First-principles data

## H:Si0.5Ge0.5(100)-2×1 (two H per dimer, one on each atom), reaction Si-H* + SiH2(NEt2)2 → Si-SiH2(NEt2)* + HNEt2 (ligand exchange on a hydrogen-ended surface), in-plane supercell area 1.22 nm²
r²SCAN+rVV10 results
remark: one random arrangement of the alloy; the saddle covers only part of the step
transition-state interatomic distance of the H–N bond made in the reaction: 1.03 Å
d(Si–Si) at the TS (bond formed): 2.94 Å
R(Si-H) in the transition-state geometry, bond broken: 2.51 Å
R(Si-N) in the transition-state geometry, bond broken: 1.92 Å
lower bound on the TS imaginary frequency: 40 cm⁻¹

## bulk MnCl2 (R-3m), etch reaction MnCl2(s) + 2 CNCH3(g) → MnCl2(CNCH3)2(g)
RPBE//r²SCAN+rVV10 results
remark: only r2SCAN+rVV10 has a lab check's verdict
total reaction energy per atom removed: -0.53 eV

## cassiterite (SnO2), Al–Ta complex (AlSn–TaSn), lowest-energy configuration for each charge state
DFT-HSE06 results
remark: the supercell may bias an open shell's anisotropy; not checked against measurements
linear strain dependence of the formation energy under in-plane biaxial tension on (001), defect charge +1, Fermi level pinned at the valence band edge: 91 meV/%
slope of defect formation energy vs. tensile strain, uniaxial stress along [100], charge +1, Fermi level at the valence band edge: 19 meV/%

## aqueous conversion of [Sc(C3H2O4)2(H2O)2]⁻ (octahedral, singlet, ligand bound by 4 carboxyl O) to [Sc(C3H2O4)2(H2O)3]⁻ (pentagonal bipyramidal, singlet, ligand bound by 4 carboxyl O), balanced by liquid water; ligand, in any protonation state: malonate
r²SCAN-D4/SMD//B3LYP-D4 with no outer waters results
remark: not checked against measurements
change in standard Gibbs free energy at 25 °C: 23.0 kJ/mol

## bare Al(111) slab, surface Al atom (bonded to 9 Al, and to C of the adsorbate; 0.1 Å above the adsorbate-free surface's top heavy atom; one of 2 alike) beside the adsorbed product of the step W(CO)5* → W(CO)4* + CO* (earlier: W(CO)6 dissociates at its bond to CO), at a coverage of 0.91/nm²
RPBE ΔSCF on r²SCAN+rVV10 geometries results
remark: its lab check passed, but had no case like this; the product may have lower forms
Al 2p3/2 binding energy (referenced to the Fermi level, calibrated to one measured line): 72.87 eV
Al 2p3/2 CLS relative to the substrate component: 0.22 eV

## the reaction CH3NCH* → CH3N* + CH* on Al/Cu-terminated θ-CuAl2(101)
r²SCAN+rVV10//rev-vdW-DF2 results
remark: not checked against measurements
reaction energy relative to isolated adsorbed species, without coadsorbate interactions: -0.14 eV

## α-cristobalite SiO2(101) surface with 4.9 single silanol groups per nm², band of the Si-O stretch of OH bonded to Si (mixed with the bend of OH bonded to Si; motion of the slab's own bonds; the higher in wavenumber of 2 such; 2 modes per cell) at the reacting site after the step O-SiMe3* + AlMe2(OiPr) → O-AlMe(OiPr)* + SiMe4 (earlier: SiMe3(NMe2) binds at O-H and loses NMe2 as HNMe2), 1.6 nm² per periodic cell
rev-vdW-DF2 results
remark: the product may have lower forms
⟨d⟩ of the stretching bonds: 1.622 Å

## A-type La2O3, Ge–N complex (GeLa–NO), charge +3, spin 1/2, on the O site with 4 La at a mean 2.39 Å, about C1 symmetry, nucleus: La with 7 O at 2.30 to 2.82 Å, 3.64 Å from the atom with the most spin
PBEsol on HSE06 geometries results
remark: the isotropic part lacks core polarization
¹³⁹La isotropic hyperfine coupling constant: 7.56 MHz
b(¹³⁹La) (A∥ = a_iso + 2b): 4.77 MHz